Calculated properties

* orthorhombic Sr$_4$Ni$_3$Sb (Pmm2): HSE06 enthalpy of formation -0.3 eV per atom
* monoclinic C$_{21}$H$_{12}$OTe$_2$ (P2/c): HSE06+D3(BJ) (remark: doubtful: the cells may differ in a second way, such as a distortion that only some of them made, so their differences needn't come from the stated change) calculated min. direct gap 1.509 eV
* CuGaP2Se6 (P-31c): rMS-RPBEl calculated E$_g$ 0.5 eV
* orthorhombic RhAgCu$_2$ (Pmm2): PET-OMAD-S (machine-learned potential) bulk modulus K 168 GPa
* monoclinic Co$_2$Cu$_5$Ni$_5$ (C2/m), +1.5% biaxial strain in the (001) plane: r²SCAN spin polarization near E$_F$ -60.31 %, highest spin magnetic moment among all atomic sites 2.046 μB, ΔE vs. the undeformed cell 2.964 meV/atom, mean biaxial stress (tension positive) 2.790 GPa
* tetragonal Fe₄Si₄U (#87): r²SCAN (remark: not the ground state) total magnetic moment per atom 1.1 μ_B/atom
* monoclinic VMo$_2$PtSe$_8$ (P2/m): r2SCAN+rVV10 atomic volume 21 Å3/atom
* orthorhombic Nb$_2$ZrTaW$_4$Si$_4$ (Amm2): r²SCAN Debye temperature from elastic wave velocities 420.0 K
* Co3AgCu4 (Cm): EAM (force field) (remark: without LO-TO splitting) maximum zone-center phonon frequency (no LO-TO splitting) 278 cm-1
* tetragonal V$_3$Pd$_2$Pt (P4/mmm), +0.8% uniaxial strain along [110]: HSE06 electronic density of states near the Fermi level (within about 0.2 eV) 0.530 states/eV per atom, ΔE vs. the undeformed cell 0.398 meV/atom, uniaxial tensile stress (negative in compression) 1.244 GPa
* hexagonal Al₃CeFe₂ (#191): LDA+SOC (remark: not the ground state) total magnetic moment per atom 0.3 μ_B/atom
* Y5NiSe4 (I4/m): WC electronic density of states near the Fermi level (within about 0.2 eV) 0.662 states/eV per atom
* hexagonal Rn (P6$_3$/mmc): PET-MAD-S 1.6+D3(BJ) (machine-learned potential) atomic volume 66 Å3/atom
* rhombohedral H$_4$SnNBr$_3$ (R3): LAK effective mass of electrons 0.70 m_e
* rhombohedral La$_2$GeCl$_2$ (R$\bar{3}$m): revM06 calculated E$_g$ 1.9 eV
* orthorhombic RhCo$_3$Ni$_2$ (Amm2), +2.4% biaxial strain in the (001) plane: PBEsol total magnetic moment per atom 1.2 μ_B/atom